| formula | symmetry | functional | result |
|---|---|---|---|
| monoclinic CrP5O15 | P21/m | r2SCAN+U+rVV10 | electric field gradient Vzz at Cr 6.15 ×10²¹ V/m²; EFG asymmetry parameter η at the Cr site 0.85; magnitude of CQ(Cr) 22.3 MHz; highest NQR transition frequency for Cr 12.4 MHz |
| orthorhombic Ni2VS4 | Imma | r2SCAN | B0 86 GPa |
| rhombohedral Zr3Fe8In | R3m | r2SCAN | site-projected magnetic moment of In -0.09 μB |
| Sr2Sn2Bi | P4/mbm | r2SCAN+rVV10 | B0 41 GPa |
| Hf6C5 | C2/m | r2SCAN | hafnium 5d occupation number per atom 2.8; carbon 2p occupation number per atom 3.4; C 2p-band center vs. EF (occupied states) -3.24 eV |
| Ru2GeAs | Pmc21 | r2SCAN | electric field gradient Vzz at Ge -10.3 ×10²¹ V/m²; EFG asymmetry parameter η at the Ge site 0.30; magnitude of CQ(Ge) 48.7 MHz; highest NQR transition frequency for Ge 8.05 MHz; electric field gradient Vzz at As -11.2 ×10²¹ V/m²; EFG asymmetry parameter η at the As site 0.54 |
| monoclinic PaGeO4Br | C2/m | r2SCAN | splitting of the top two valence bands 0.39 eV |
| orthorhombic RhCu5Au6 | Immm | r2SCAN | unscreened intraband plasma energy 5.67 eV; lowest principal unscreened plasma frequency 5.46 eV; plasmonic quality factor −ε1/ε2 at 633 nm 0.77; solar absorptivity of the opaque material 29 %; luminous transmittance T_lum for a 10 nm thin film 29 %; spectral width of the hyperbolic regime 0.00 eV |
| La4Sc | R-3m | r2SCAN | density of states at the Fermi level 1.05 per eV per atom |
| monoclinic chlorobenzoic acid | P21 | r2SCAN+rVV10 shifted to the HSE06 gap | refractive index at 589 nm nearly normal to the bc plane 1.63; refractive index nb at 589 nm 1.92; refractive index at 589 nm at 3° to the c axis 2.16 |
| tetragonal La2PtZn7 | P-4m2 | r2SCAN | Drude plasma frequency 4.18 eV; vF,rms 4.67 ×10⁵ m/s; resistivity–mean free path product (ρλ) 14.0 ×10⁻¹⁶ Ω m²; minimum plasma energy ħω_p 3.05 eV; maximum plasma frequency 4.64 eV; product of resistivity and electron mean free path along the most favourable axis 11.4 ×10⁻¹⁶ Ω m² |
| tetragonal Ti2RuCu | P4/mmm | r2SCAN | electric field gradient Vzz at Ti 0.07 ×10²¹ V/m²; EFG asymmetry parameter η at the Ti site 0.00; magnitude of CQ(Ti) 0.421 MHz; highest NQR transition frequency for Ti 0.090 MHz; electric field gradient Vzz at Ru 2.07 ×10²¹ V/m²; EFG asymmetry parameter η at the Ru site 0.00 |
| monoclinic K3YU2S6 | C2/m | HSE06 | calculated direct band gap 0.72 eV |
| InSiTe3 | P-31m | r2SCAN+rVV10 shifted to the HSE06 gap | refractive index n (λ → ∞) 3.32; electronic part of the relative permittivity (εel) 11.0; real refractive index (589 nm) 3.88; birefringence Δn at long wavelengths 0.313; refractive-index anisotropy at 589 nm 1.108; direct-transition absorption onset at α = 1 × 10⁴ cm⁻¹ 1.59 eV |
| cubic MoSAt | F-43m | r2SCAN+rVV10 | me* (DOS) 1.1 m0; effective DOS Nc (T = 300 K) 2.9e+19 cm⁻³; energy separation to the next conduction band 0.70 eV; valence-band hole effective mass 1.4 m0; hole density-of-states effective mass 2.6 m0; NV (300 K) 1e+20 cm⁻³ |
| orthorhombic CaY3Se4 | Cmmm | r2SCAN | imaginary part of the interband dielectric function at 0.5 eV 55; imaginary part of the interband dielectric function at 0.75 eV 11; imaginary part of the interband dielectric function at 1 eV 3.8; imaginary part of the interband dielectric function at 1.25 eV 2.2; imaginary part of the interband dielectric function at 1.5 eV 1.7; imaginary part of the interband dielectric function at 2 eV 1.4 |